Computed values

Calculations on tetrakis(tert-butoxo)hafnium adsorbed on a full inhibitor layer of bis(dimethylamino)dimethylsilane (bound by SiMe2(NMe2)2 + H* → SiC4H12N* + C2H7N; 1.7 per nm²) on amorphous HfO2 with 6.7 OH/nm² (1.19 nm² cell) with optB88-vdW//r2SCAN+rVV10 (remark: not checked against measurements; crowded by its periodic images; one patch of a glass that a learned potential made) yield a molecular adsorption energy (negative if bound) of -1.56 eV.
With r2SCAN+rVV10, we obtain for a free-standing (100) film of 6 cation layers cut from polar orthorhombic (Pca21) Hf0.5Zr0.5O2 (polar axis c, Hf and Zr in alternate planes, at -3% biaxial strain, bare) (remark: not checked against measurements; the k-mesh can miss a band edge) an E_vac − E_CBM(bulk) at the positive polar face of 3.42 eV and an electron affinity (EA) based on the bulk conduction band edge, on the face with negative polarisation charge of 3.60 eV.
Calculations on the Sn–P complex (Sn_Si–P_Si) in quartz (SiO2) in P3221, trigonal (charge +1, atom: O with 1 P at 1.52 Å and 1 Sn at 1.98 Å, 1.5 Å from the defect) with HSE06 ΔSCF on r2SCAN geometries (remark: such values missed their lab check) yield an O 1s core-level binding energy shift from the defect-free crystal of 1.87 eV.
Calculations on Rh/WC(0001) (W-terminated, clean), single adatom with r2SCAN+rVV10 (remark: this method missed its lab check on barriers) yield an adatom migration barrier for hopping in the most favourable direction of 0.666 eV.
Calculations on the reaction H2 → H* + H* (with one H going to the surface's O) on Ru(0001), with a quarter layer of O in hcp hollows (2×2) (1.01 nm² cell) with optB88-vdW//r2SCAN+rVV10 (remark: not checked against measurements) yield a ΔEr for forming the adsorbed products from the non-interacting reactants, with the surface annealed of -0.24 eV.
With r2SCAN+rVV10, we obtain for Ir(111) slab a d-band centre of top-layer Ir with respect to EF of -2.32 eV.
Calculations on gaseous SnCl2(AsH3) (name: (arsine)dichlorotin) with ωB97M-V without VV10//ωB97X-D3(BJ) yield a permanent dipole moment of 4.40 D.
With optB88-vdW//r2SCAN+rVV10, we obtain for the reaction O-H* + Ru(tmm)(CO)3 → O-Ru(CO)3(tmm·H)* (Ru(tmm)(CO)3 = tricarbonyl(trimethylenemethane)ruthenium) at a full inhibitor layer of 3-hexyne (bound by hexyne + H* → C6H11*; 2.7 per nm²) on amorphous MoO3 slab with a surface OH density of 4.1 per nm², modeling the native oxide on molybdenum (1.46 nm² cell) (remark: not checked against measurements; a structure isn't fully relaxed; from a constrained structure, not a true saddle; one patch of a glass that a learned potential made) a transition-state energy relative to the separated reactants of 1.37 eV, an activation barrier from the adsorbed state of 2.08 eV and a shift of the transition-state energy by the inhibitor, inhibited less uninhibited surface, each at its best site of 1.38 eV.
With DLPNO-CCSD(T)/CBS//B3LYP-D4 plus ωB97M-V/SMD solvation, we obtain for the aqueous reaction H2O + SiH2(OH)(SiH2OH) → SiH2(OH)2 + SiH3(OH) (undissociated molecules at 1 mol/L in pure water, no explicit solvent) (remark: checked against only a few measurements) a Gibbs free energy of reaction at 25 °C of -124.3 kJ mol⁻¹.
With RPBE-D3//r2SCAN+rVV10, we obtain for atomic Cl adsorbed on Si0.5Ge0.5(100)-(2×1), with one Cl on each dimer atom (coverage 0.82 per nm²) (remark: not checked against measurements; distant slab atoms move, so it may depend on the cell's size; one random arrangement of the alloy; a bond of the surface opens) an adsorption energy E_ads (negative = exothermic) of -1.63 eV and an adsorption energy with respect to 1/2 Cl2(g) of -0.34 eV.
Calculations on the reaction MoH2Cp2* + H* → MoHCp2* + H2* on Mo(110) precovered with 11.4 H per nm² (1.75 nm² cell) with harmonic transition-state theory on rev-vdW-DF2 (remark: this method missed its lab check on clean surfaces' barriers; an adsorbed state may be short-lived; the barrier may be far too high, as the path may not begin at the reactant's lowest pose; may be too fast, as any rise to the separated fragments isn't counted) yield a lg(kf/s⁻¹) at 200 °C, site-normalised, unit coverages of -19.5, a lg(kf/s⁻¹) at 300 °C, site-normalised, unit coverages of -13.6 and a lg(kf/s⁻¹) at 400 °C, site-normalised, unit coverages of -9.5.
Calculations on a Zn atom (neighbours O at 1.85, 1.98 and 2.03 Å; H at 1.69 Å; nearest metal Zn at 2.83 Å; 1.69 Å from the defect) at an O vacancy holding two H (charge +2; as one H on metal and a hydroxyl; the missing O was bonded to 2 In and 2 Zn; nearest metals Zn at 2.0 Å, In at 2.1 Å, In at 2.6 Å, Zn at 3.0 Å and Zn at 3.0 Å) in amorphous In-Zn-O with In:Zn = 1:2 with DFT (r2SCAN) (remark: such values missed their lab check; a learned potential made the glass) yield a ⁶⁷Zn NMR quadrupolar coupling parameter C_Q of -20.7 MHz and a quadrupole asymmetry parameter η of 0.77.
Calculations on scission of SiH2N(CH3)2* into SiHN(CH3)2* and H* on the (100) face of the δ phase of Ni2Si terminated by Ni (axes b < a < c) with rev-vdW-DF2 (remark: not checked against measurements) yield a reaction energy with each species adsorbed separately of 0.24 eV.
Calculations on AlMe2Cl adsorbed on Si(111), with one F on each top Si atom (coverage 0.87 per nm², intact) with RPA+rSE@PBEsol//r2SCAN+rVV10 (remark: not checked against measurements; an idealized termination; counts from the monomer, though the vapour can be largely dimers; at best metastable, as a reacted form is lower in r2SCAN+rVV10) yield an adsorption energy E_ads (negative = exothermic) of -0.47 eV.
Calculations on the etch step *CoBr + *Br → CoBr2(g) (the Co is an adatom, and takes Br from the terrace) on Co(0001) at a terrace loading of 1.2 Br/nm² (0.84 nm² cell) with r2SCAN+rVV10 (remark: the saddle may be that of another motion) yield a r(Co-Br) at the TS, bond formed of 3.52 Å, a r‡(Co-Br), shorter of two cleaved bonds of 2.47 Å, a Co-Br distance at the transition state, a bond that the reaction breaks, longer of two of 2.51 Å and a lower limit of the imaginary vibrational frequency at the transition state of 38 1/cm.
Calculations on a single Rh adatom at an A-type step on Rh(111) with Ge in every other edge site with transition-state theory on r2SCAN+rVV10 with PBEsol's prefactor (remark: this method missed its lab check on barriers; the adatom is metastable, as it's lower once it enters or rearranges the surface; the slab's magnetism may be an artefact; the added element's arrangement is assumed) yield an edge-diffusion jump rate per path along the base of the step at 25 °C of 3.5 s⁻¹, an edge-diffusion jump rate per path along the base of the step at 100 °C of 910 s⁻¹, an edge-diffusion jump rate per path along the base of the step at 250 °C of 530000 s⁻¹ and an edge-diffusion jump rate per path along the base of the step at 400 °C of 1.8e+07 s⁻¹.
Calculations on an O atom (bonded to 1 In, 1 Ga and 2 Zn; 3.39 Å from the defect) at an O vacancy holding two H (charge +2; as one H on metal and a hydroxyl; the missing O was bonded to 2 In, 1 Ga and 1 Zn; nearest metals Zn at 1.9 Å, In at 2.2 Å, Ga at 2.4 Å, In at 2.6 Å and Zn at 3.2 Å) in amorphous In-Ga-Zn oxide (In:Ga:Zn = 2:1:2) with HSE06 on r2SCAN geometries (remark: such values missed their lab check; a learned potential made the glass) yield an electric quadrupole coupling constant C_Q of the O-17 nucleus of 3.38 MHz.
Calculations on C-substituted h-BN monolayer with an adjacent V_N, C on the B sublattice, free-standing with rev-vdW-DF2 (remark: not checked against measurements) yield a formation energy when neutral (from graphite, α-B and N2 gas) of 9.92 eV.
Calculations on In on Si's site at the single Shockley stacking fault (3,1) on (0001) in SiC in P63mc (4H polytype, Zhdanov numbers counted towards the Si face, charge -1, relative to its hexagonal site in the bulk on the polar fault's lower-energy side) with HSE06 on r2SCAN geometries (VASP) (remark: not checked against measurements; uncertain by about 0.005 eV from the potential step across the fault) yield a segregation energy E_seg (negative if favorable) in locally cubic stacking, 0.9 Å from the fault center on the anion-face side of 0.024 eV and an E_seg (hexagonal stacking, 1.6 Å from the fault midplane toward the cation face) of -0.072 eV.
Calculations on gaseous Ru(CO)4(thf) (name: tetracarbonyl(tetrahydrofuran)ruthenium) with ωB97X-D3(BJ) yield a largest angle subtended at Ru by C and O of 179 °.
With LAK with a full core hole on r2SCAN geometries, we obtain for an O atom (neighbours Zn at 1.92 Å (which has 4 O), In at 2.04 Å (6 O), In at 2.06 Å (6 O)) in a-InGaZnO (In:Ga:Zn = 5:1:3) (defect-free, quenched sample 4, 1 eV broadening, energy scale calibrated to ZnO's measured peak) (remark: not checked against measurements; a learned potential made the glass) an O K-edge σ_abs at peak 1 of 4 of 0.84 Mb, an O K-edge absorption cross section at the 2nd of 4 peaks of 0.66 Mb, a σ_abs at the 3rd of 4 O K-edge peaks of 0.73 Mb and an O K-edge XAS intensity at the top of peak 4 of 4 (as a cross section) of 0.37 Mb.
With DFT (r2SCAN), we obtain for an O atom (bonded to 2 In and 2 Zn; 3.87 Å from the defect) at interstitial H (charge -1; as H on metal; nearest metals Zn at 1.6 Å, Zn at 1.7 Å, In at 3.2 Å, In at 3.4 Å and Zn at 3.4 Å) in underdense amorphous InGaZnO4 of density 5.53 g/cm³ (remark: not checked against measurements; a learned potential made the glass; usually not the lowest form at this charge; without the cell's charged background, about 0.2 eV higher per unit of positive charge; with the core hole its sign may differ) a ΔEB(O 1s, initial state) with respect to the pristine-film O average of 0.20 eV and an initial-state ΔBE(O 1s) vs. the same atom without the defect of -0.03 eV.
Calculations on SiICH3 adsorbed on Si-terminated PtSi(011) (axes b < a < c) with RPBE//rev-vdW-DF2 (remark: the same calculation in rev-vdW-DF2 missed its lab check) yield a formation energy relative to CH4(g), SiH4(g), HI(g) and H2(g) of -0.52 eV.
With r2SCAN ΔSCF on r2SCAN+rVV10 geometries, we obtain for an N atom (bonded to 2 H, and to 2 Cu of the surface) of intact adsorbed NH2 on adsorbate-free Cu (111) facet (coverage 1.14 per nm²) a N 1s core-electron binding energy (CEBE) from EF on a scale anchored to one measured line of 397.51 eV.
Calculations on gaseous GeH3(NCO)⁺ (doublet, cation of: (isocyanato)germane) with ωB97X-D3(BJ) yield a distance between the central Ge atom and a coordinating H atom of 1.518 Å, a d(Ge–N) of 1.982 Å, a minimum H-Ge-H angle of 117 °, a maximum H–Ge–H valence angle of 119 °, a smallest H–Ge–N valence angle of 96 ° and a largest angle subtended at Ge by H and N of 101 °.
Calculations on YReB4 in Pbam (r2SCAN structure, axes c < a < b) with DFT (r2SCAN) yield a ballistic-limit conductance per cross-sectional area, current crossing the (001) plane of 0.275 ×10¹⁵ S/m², a ballistic-limit conductance per cross-sectional area, current crossing the (100) plane of 0.316 ×10¹⁵ S/m², a ballistic-limit conductance per cross-sectional area, current crossing the (010) plane of 0.219 ×10¹⁵ S/m², a ballistic-limit conductance per cross-sectional area, current crossing the (110) plane of 0.302 ×10¹⁵ S/m², a ballistic-limit conductance per cross-sectional area, current crossing the (101) plane of 0.304 ×10¹⁵ S/m² and a ballistic-limit conductance per cross-sectional area, current crossing the (011) plane of 0.272 ×10¹⁵ S/m².
With scalar-relativistic Hartree-Fock, we obtain for a free pair of neutral krypton and rhenium atoms (lowest electronic state found, relative to the separate atoms) (remark: not checked against measurements; lacks spin-orbit coupling, which matters here) an interaction energy ΔE_int at 1.1 Å of 151.3 eV, an interaction energy ΔE_int at 1.2 Å of 100.5 eV, an interaction energy ΔE_int at 1.3 Å of 67.85 eV, an interaction energy ΔE_int at 1.4 Å of 46.47 eV, an interaction energy ΔE_int at 1.5 Å of 32.36 eV and an interaction energy ΔE_int at 1.6 Å of 22.93 eV.
With DD-PBE0 on HSE06 geometries, we obtain for a substitutional Ni impurity at the In site (Ni_In) in bixbyite In2O3 (charge -1, spin 1, on the In site with 6 O at a mean 2.18 Å, about S6 symmetry, nucleus: Ni with 6 O at 2.15 Å, part of the defect and with the most spin) a local spin population from Voronoi analysis of 1.753 electrons.
Calculations on a Cl atom (in ClMoO2; bonded to Mo, and to Ti of the surface) of reacted MoO2Cl2 (split into ClMoO2 (on Si and Ti) and Cl (on Ti)) on clean C54 TiSi2(001) surface (coverage 0.64 per nm²) with r2SCAN ΔSCF on r2SCAN+rVV10 geometries (remark: not checked against measurements; the thin slab distorts; the surface is metastable, as it has a lower form; other products may be lower) yield a Cl 2p3/2 binding energy shift relative to Cl bonded to Mo in gas-phase MoO2Cl2 (work function of the adsorbate-free surface added) of -3.61 eV, an initial-state contribution to the Cl 2p3/2 core-level shift relative to Cl bonded to Mo in gas-phase MoO2Cl2, with the work function of the adsorbate-free surface added of -1.11 eV and a screening term in ΔEB(Cl 2p3/2) relative to Mo-bound Cl in MoO2Cl2(g), with the adsorbate-free work function φ added to the Fermi-referenced EB of -2.50 eV.
With PBEsol on HSE06 geometries, we obtain for a substitutional La impurity at the Al site (La_Al) in alpha-Al2O3 (charge +2, spin 1, about C1 symmetry, nucleus: O with 3 Al at 1.87 to 1.95 Å, 1 O at 2.12 Å and 1 La at 2.22 Å, 2.12 Å from the atom with the most spin) an isotropic hyperfine interaction with the oxygen-17 nucleus of -22.8 MHz, an anisotropic part b of the ¹⁷O hyperfine interaction (A∥ = a_iso + 2b) of -23.7 MHz, an e²qQ/h for ¹⁷O of -3.56 MHz and a local spin population from Voronoi analysis of 0.291 electrons.
With PBE0-D3(BJ)//ωB97X-D3(BJ), we obtain for the unimolecular decomposition of CrF3(g) to CrF2(g) and F(g) (remark: not checked against measurements) a bond cleavage energy at 0 K of 4.56 eV.
Calculations on a Zn atom (bonded to 4 O at 1.89 to 2.03 Å) (the higher in coupling of 2 such) in a-InGaZnO (In:Ga:Zn = 1:3:6) (defect-free, quenched sample 3) with DFT (r2SCAN) (remark: such values missed their lab check; a learned potential made the glass) yield a ⁶⁷Zn NMR quadrupolar coupling parameter C_Q of -19.4 MHz and a quadrupole asymmetry parameter η of 0.27.